First-principles data

compound & functional & remark & rate constant k$_{hop}$(25 °C) per path, easiest direction [s⁻¹] & rate constant k$_{hop}$(100 °C) per path, easiest direction [s⁻¹] & rate constant k$_{hop}$(250 °C) per path, easiest direction [s⁻¹] & rate constant k$_{hop}$(400 °C) per path, easiest direction [s⁻¹] \\
\hline
nickel adatom on copper (100) & transition-state theory on RPBE with r2SCAN+rVV10's prefactor & the same calculation in r2SCAN+rVV10 missed its lab check on barriers & 0.80 & 280 & 220000 & 9e+06 \\
one Ru adatom on Ru(0001) with substitutional Pt at x = 0.25 in the first atomic layer & transition-state theory on r2SCAN+rVV10 & not checked against measurements; the added element's arrangement is assumed & 0.024 & 18 & 35000 & 2.3e+06 \\